DFT results

1. R-3c Ga2O3(01-12) on P3221 SiO2(10-10): r2SCAN+rVV10 shortest interatomic distance across the interface 1.64 Å